Q: What does rev-vdW-DF2//r2SCAN+rVV10 give for the reaction Zr* + 4 F* + 3 CH4(g) → Zr vacancy + ZrF(CH3)3(g) + 3 HF(g) at a top Zr atom (originally bonded to 6 F) on β-ZrF4 (100) facet (1.54 nm² cell) (remark: r2SCAN+rVV10 missed its lab check on which materials etch)?
A: The overall reaction energy, normalised to the number of atoms removed is 9.86 eV.

Q: What does r2SCAN+rVV10 give for the reaction Al* + 3 F* + 2 CH3CN(g) → Al vacancy + AlF3(CH3CN)2(g) at a top Al atom (originally bonded to 5 F) on α-AlF3(01-12) at its fivefold-coordinated site (1.92 nm² cell) (remark: not checked against measurements)?
A: The overall reaction energy, normalised to the number of atoms removed is 3.73 eV.